Computed values

Q: What does HLE16 give for SrAlInSnO₆ [R3] (biaxially strained by +2% in the (112̄0) plane)?
A: The calculated band gap is 3.87 eV.

Q: What does HSE give for brownmillerite Sr₂In₂O₅ [Ima2] ((100) plane strained biaxially by +2.4%, remaining dimensions unchanged)?
A: The calculated band gap is 2.24 eV.